Crystal	Space group	Case	Theory	Remark	Result
KCrO2	C2/m	-	DFT (PBEsol)	-	maximum site-projected spin moment 3.026 μ_B
AlIn<sub>4</sub>P<sub>3</sub>As<sub>2</sub> (11-20)	R3m	6.2 Å thick layer	PET-OMat-S (machine-learned potential)	-	surface formation energy 0.6 J m-2
Zn2PI	P3m1	-	PET-OMat-S (machine-learned potential)	-	C11 80.74 GPa; C12 29.51 GPa; C13 0.13 GPa; C33 5.54 GPa; C44 -0.13 GPa
C14 HfAl2	P63/mmc	(10-10) surface, 9.1 Å film	DFT (PBEsol)	-	density of states within about 0.2 eV of the Fermi energy 0.501 states/eV per atom
Bi<sub>2</sub>FeAlO<sub>6</sub> (bismuth iron aluminum oxide)	R3	Cd<sub>Bi</sub> (site 1 of 2), substituted fraction x = 1/8	DFT (PBEsol)	not the ground state; doubtful: the moment doesn't fit the electron count, so bands are partly filled on this k-mesh	M<sub>tot</sub> per cell 17.58 μ_B; maximum site-projected spin moment 3.889 μ_B
Ag-Al compound AgAl<sub>5</sub>	C2/m	-	r2SCAN meta-GGA	-	a 14.72 Å; b-axis lattice constant 2.895 Å; c-axis lattice parameter 4.792 Å
GeC<sub>3</sub>Si<sub>16</sub>	P1	-	DFT (PBE)	-	density of states within about 0.4 eV of the Fermi energy 0.063 states/eV per atom; energy relative to the composition-weighted average of GeSi<sub>4</sub> and CSi<sub>4</sub> in their Cm forms 37.68 meV per atom
Re<sub>2</sub>W<sub>2</sub>S<sub>4</sub>TeSe<sub>3</sub>	Pm	-	DFT (PBE)	-	density of states within about 0.4 eV of the Fermi energy 0.392 states/eV per atom